Computed values

Q: What does DFT (LDA) give for monoclinic Ge5Si2C9 (space group Pm)?
A: The density of states within about 0.4 eV of the Fermi level is 0.148 states/eV per atom.

Q: What does DFT (LDA) give for a neutral W-on-vanadium antisite (W_V) in hexagonal V2WB6 (vanadium tungsten boride) (space group P6/mmm) (27-site supercell)?
A: The density of states within about 0.4 eV of the Fermi level is 0.469 states/eV per atom.

Q: What does DFT (r2SCAN) give for a neutral C interstitial in VIrRh2 (space group P4/mmm) (32-atom cell)?
A: The density of states within about 0.4 eV of the Fermi level is 0.653 states/eV per atom.

Q: What does r2SCAN+rVV10+SOC give for monoclinic Mo2Re2S5TeSe2 (space group Pm)?
A: The density of states within about 0.4 eV of the Fermi level is 0.421 states/eV per atom.

Task: estimate the LAK result for Br substituting for S (4-fold site) in V3S4 (space group P63/m) (12.5% Br).
Answer: density of states within about 0.4 eV of the Fermi level 0.369 states/eV per atom

Q: What does DFT-PBEsol give for a neutral Ru-on-W antisite (Ru_W) (next to 4 Pt, 4 Ru and 4 W) in orthorhombic intermetallic W3Ru3Pt2 (space group Pmmm) (32-site supercell)?
A: The density of states within about 0.4 eV of the Fermi level is 0.647 states/eV per atom.

Task: estimate the r2SCAN+rVV10 result for Sc2Pt10SiGe (space group I4/mmm).
Answer: density of states within about 0.4 eV of the Fermi level 0.344 states/eV per atom and energy of mixing from ScPt5Si and ScPt5Ge in the P4/mmm structure 3.782 meV/atom

Task: estimate the DFT (LDA) result for cubic Al5S8 (aluminum sulfide) (space group F-43m).
Answer: density of states within about 0.4 eV of the Fermi level 0.408 states/eV per atom

Q: What does DFT-PBEsol give for MgZrNi (space group P-62m)?
A: The density of states within about 0.4 eV of the Fermi level is 0.880 states/eV per atom.

Task: estimate the DFT-PBEsol result for a neutral Ca interstitial in Ca2Au3InGa4 (space group P-4m2) (30-atom cell).
Answer: density of states within about 0.4 eV of the Fermi level 0.383 states/eV per atom

Q: What does HISS give for tetragonal Mg4In2N (magnesium indium nitride) (space group I41/amd)?
A: The density of states within about 0.4 eV of the Fermi level is 0.126 states/eV per atom.

Q: What does WC give for I substituting for Te in Hf5Te4 (space group I4/m) (1 in 12)?
A: The density of states within about 0.4 eV of the Fermi level is 0.560 states/eV per atom.

Q: What does DFT (r2SCAN) give for O substituting for N (next to 3 Nb and 3 V) in Hf2NbVN4 (space group P3m1) (1 in 16)?
A: The density of states within about 0.4 eV of the Fermi level is 0.373 states/eV per atom.

Task: estimate the r2SCAN+D3(BJ)+SOC result for Te substituting for Sb in Sc2AsSb (space group P63/mmc) (1 in 8) (remark: doubtful).
Answer: density of states within about 0.4 eV of the Fermi level 0.289 states/eV per atom

Q: What does DFT (r2SCAN) give for S substituting for Se (next to 3 Ba and 3 La) in BaLa2Se3 (space group P-3m1) (1 in 12)?
A: The density of states within about 0.4 eV of the Fermi level is 0.459 states/eV per atom.

Task: estimate the DFT (r2SCAN) result for rhombohedral Hf2Ta2WC5 (hafnium tantalum tungsten carbide) (space group R-3m).
Answer: density of states within about 0.4 eV of the Fermi level 0.266 states/eV per atom